Computed values

At the B3LYP-D4/C-PCM level, Si-C bond breaking by aqueous F⁻/NH4⁺ etchant in the SiF3-CH3 cluster model of low-k carbon-doped oxide (3 further explicit waters, etchant at 1 mol/L, its parts already together, associative path) (remark: this method missed its lab check) shows a ΔG at 25 °C from the lower to the upper of the two points defining the ωB97M-V barrier of 144.5 kJ mol⁻¹.

At the B3LYP-D4/C-PCM level, the oxidation of the Ge-H bond in the SiGe cluster model Ge(GeH3)2(SiH3)-H by aqueous peracetic acid (3 further explicit waters, etchant at 1 mol/L, one-step oxidation) (remark: this method missed its lab check; B3LYP-D4 and ωB97M-V disagree, so the saddle may be misplaced; ωB97M-V's barriers for Ge and SiGe are far above those from measured etch rates) shows a ΔG at 25 °C from the lower to the upper of the two points defining the ωB97M-V barrier of 84.6 kJ mol⁻¹.